{"formula": "cubic K2Pb2O3", "sg": "No. 199", "case": "Bi_Pb defect, 1-in-8 replacement", "xc": "HSE", "remark": "doubtful", "net spin moment of the cell [μB]": 1}
{"formula": "CaZrV2O8", "sg": "I-4m2", "case": "(100) surface, 10.5 Å film", "xc": "r2SCAN+D3(BJ)-ATM", "ionization potential [eV]": 7.68}